RPBE on r²SCAN geometries predicts that the recoil ejection of Cl from the surface of OH-bearing amorphous InGaZnO4 in reconstructed form, with HCl added at 0.9 per nm² (outermost Cl atom with 1 Cl-In bond to the surface, recoil along the outward surface normal, 1.16 nm² cell, 0 K) (remark: not checked against measurements; a learned potential made the glass) has a vertical dissociation energy for removing a neutral chlorine atom at fixed geometry of 3.77 eV.
PW6B95-D3(BJ)//ωB97X-D3(BJ) predicts that an intermediate of the gas-phase ligand exchange Hf(CH3O)4 + SiH3N(CH3)2 → Hf(N(CH3)2)(CH3O)3 + SiH3OCH3 (in the singlet state, with the new bonds and those yet to be cleaved) (remark: not checked against measurements) has an enthalpy relative to the separated reactants at 298 K of -49.4 kJ/mol.
ωB97M-V/SMD//B3LYP-D4 predicts that the second intermediate in the aqueous cleavage of the Si-N bond of Si(OH)2F-NHSiH3 (a cluster model of silicon nitride) by F⁻ with NH4⁺ (3 further explicit waters, etchant at 1 mol/L, its parts already together, associative path; at this point: adduct) has a Si–N(leaving group) Wiberg bond index of 0.39, an intrinsic atomic orbital partial charge on the central silicon atom of 1.94 e and a net atomic charge of the leaving N from IAO population analysis of -0.94 e.
HSE predicts that N in an interstitial position (N_i) in zincblende GaAs [F-43m] (minimum-energy configuration at every charge state) (remark: the spin is unsure; a charge isn't stable at this strain) has a change in defect formation energy at +2% biaxial strain in the (001) plane, most favorable orientation, charge state +1, Fermi level at the VBM of -145 meV.
HSE gives the Al_W-V_Se defect pair in a free-standing 2H-WSe2 monolayer (remark: not checked against measurements) a pair binding energy (isolated defects minus complex) for neutral pair from neutral constituents of 1.10 eV.
r²SCAN gives a Ga atom (bonded to 4 O; 3.18 Å from the defect) at interstitial H (charge -1; as H on metal; nearest metals In at 1.8 Å, In at 2.8 Å, Zn at 2.9 Å, Ga at 3.2 Å and In at 3.2 Å) in non-crystalline In–Ga–Zn oxide with [In]:[Ga]:[Zn] = 10:1:1 (remark: not checked against measurements; a learned potential made the glass; usually not the lowest form at this charge; includes a lasting rearrangement of the glass; without the cell's charged background, about 0.2 eV higher per unit of positive charge; with the core hole its sign may differ) an initial-state gallium 1s core-electron binding energy minus its mean value in the film without defects of -0.33 eV and an initial-state chemical shift of the Ga 1s XPS binding energy from the same atom's defect-free value of -0.21 eV.
rev-vdW-DF2//r²SCAN+rVV10 predicts that the reaction 1/2 H2(g) → H(surface) on ruthenium (10-10) surface, bare before adsorption, with 13.1 × 10¹⁴ H atoms/cm² adsorbed (0.92 nm² surface cell) (remark: r2SCAN+rVV10 missed its lab check; r2SCAN+rVV10's magnetism here may be an artefact) has an avg. reaction energy, zero to current coverage of -0.54 eV and a mean differential reaction energy over the coverage step from 8.7 per nm² to this coverage of -0.46 eV.
r²SCAN+rVV10 gives the band of the C-C stretch of CH3 bonded to C (mixed with the bend of CH bonded to two C and O; rock of CH3 bonded to C; the higher in wavenumber of 2 such; one mode per cell) at the reacting site after the step AlMe2(OiPr) → AlMe(OiPr)* + Me* on uncovered (110) face of molybdenum (cell area 1.1 nm²) (remark: not checked against measurements; the product may have lower forms) an absolute IR intensity A per cell (E-field perpendicular to the surface) of 0.0 km/mol.